First-principles data

With detailed balance with unit sticking on RPBE//rev-vdW-DF2, we obtain for AlBr3 on aluminum-terminated D0₂₃-structured ZrAl3(110) (remark: the same calculation in rev-vdW-DF2 missed its lab check on binding energies) a log10 of the desorption rate constant in s⁻¹ (200 °C) of 2.0, a log10 of the desorption rate constant in s⁻¹ (300 °C) of 4.5 and a log10 of the desorption rate constant in s⁻¹ (400 °C) of 6.2.